First-principles data

compound	case	theory	remark	centroid of the O K-edge absorption (over 528 to 548 eV, with 1 eV broadening, calibrated to ZnO's measured peak, mean over the 5 sites where it's bonded to 2 In and 1 Ga) [eV]	centroid of the O K-edge absorption (over 528 to 548 eV, with 1 eV broadening, calibrated to ZnO's measured peak, mean over the 3 sites where it's bonded to 3 In) [eV]
InGaZnO₄ in the amorphous state	O atom (of those within 4 Å) whose 1s level changes most at an O vacancy (charge +2)	r2SCAN with half a core hole	such values missed their lab check; a learned potential made the glass; some sites include a lasting rearrangement of the glass	538.51	538.25